Computed values

AsO8SbSc2 (space group P-1, triclinic)
functional: HSE06 hybrid DFT
remark: doubtful: it includes the strain energy of another functional's geometry
energy of mixing from ScSbO4 and ScAsO4 in the P21/c structure: 7.472 meV/atom